r2SCAN+rVV10 gives RuCp2 adsorbed on hydroxylated monoclinic ZrO2(001), with 7.5 bridging OH per nm² (undissociated, 0.93 molecules/nm²) a shortest adsorbate-surface Ru(ads)···H(surf) contact (non-bonded) of 2.61 Å and a largest change in Ru-C bond length on adsorption of 0.024 Å.